Calculated properties

Crystal; Symmetry; System; Functional; Result; observed
Cu₂TaSi₂; #164; -; r2SCAN; "modulus of rigidity (G) 19 GPa; modulus of elasticity 56 GPa"; -
ScAgBaTe₃; #63; -; HSE06; theoretical energy gap 1.04 eV; -
V₂Ba₄O₈Te; #166; -; r2SCAN; "volumetric mass density 4.83 g cm⁻³; decomposition energy (negative if stable) 72 meV atom⁻¹; cohesive energy per atom 5.77 eV per atom"; -
NbTi₄N₅; #87; -; r2SCAN; bulk modulus B_0 302 GPa; -
CaSr₈BaSi₄Se₈; #31; -; r2SCAN; net magnetic moment μ 0.00 μ_B/atom; -
MoS3; P21/m; -; rev-vdW-DF2; cell volume per atom 17.4 Å³ per atom; -
ZnNa₂SiSe₃S; #1; -; r²SCAN+rVV10; net magnetic moment μ 0.00 μ_B/atom; -
SrSiO2(OH)2; Fdd2; -; r2SCAN; theoretical energy gap 5.80 eV; -
V3O5; P2/c; -; r²SCAN+U; theoretical direct band gap 0.62 eV; optical gap = 0.62 eV (monoclinic, low-temperature, below the 430 K transition, optical data)
InSe₃; #1; (010) face; r²SCAN+rVV10; specific surface energy 0.16 J/m²; -
Mn8CoNiPt6; Cmmm; -; r2SCAN; "maximum local moment m_max 4.02 μB; magnetisation μ_0M 0.03 T; unsigned degree of spin polarisation at E_F 73 %; ferromagnetic stabilization energy relative to the lowest competing magnetic order -69 meV per magnetic atom"; -
CuLaSb₂; #129; (103) face; r2SCAN; WF 3.93 eV; -